Crystal; Symmetry; System; Functional; Result
SbSc3Se6; P21/m; -; rev-vdW-DF2; volume per atom 23.6 Å^3/atom
TiPt2Se3Te3; P3m1, #156; on the lattice of HfPt2Se3Te3; rVV10; "second-order elastic constant C33 32.03 GPa; second-order elastic constant C44 16.56 GPa; Poisson's ratio νH in the Hill approximation 0.248"